DFT results

| compound | space group | functional | remark | ΔE_f [eV atom⁻¹] |
|---|---|---|---|---|
| tetragonal Ba1 In2 Ir4 Sn4 | I-42m | HSE06 | doubtful: it includes the strain energy of another functional's geometry | -0.6 |
| monoclinic Al1 Co2 Ni1 Pt2 | C2/m | MS-B86bl | doubtful: it includes the strain energy of another functional's geometry | -0.4 |
| monoclinic Ge2 Lu2 O7 | C2/m | r2SCAN | - | -2.8 |
| hexagonal Ge2 Si1 Ti3 Zr3 | P-62m | LAK | doubtful: it includes the strain energy of another functional's geometry | -0.8 |
| La4Zr3ScBi2Sb2 | C2 | HSE06 | - | -0.8 |
| Mg2Zn8Se2TeS7 | Pm | HSE06 | doubtful: it includes the strain energy of another functional's geometry | -1.0 |
| trigonal Co2 Ge1 Ir2 O12 Pb1 | P31m | MS1 | doubtful: it includes the strain energy of another functional's geometry | -1.0 |
| monoclinic Ge4 Hf1 Ti1 | C2/m | SOGGA | doubtful: it includes the strain energy of another functional's geometry | -0.4 |
| tetragonal Al2 Mo5 Ti1 | P-4m2 | MACE-MPA-0 (machine-learned potential) | - | -0.3 |
| trigonal In2 N3 Sc1 | P-3m1 | HSE06 | doubtful: it includes the strain energy of another functional's geometry | -0.5 |
| monoclinic As2 In7 N2 P3 | Cm | LDA | doubtful: it includes the strain energy of another functional's geometry | -0.1 |
| Pt3S4 | Pm-3n | r2SCAN-L | doubtful: it includes the strain energy of another functional's geometry | -0.2 |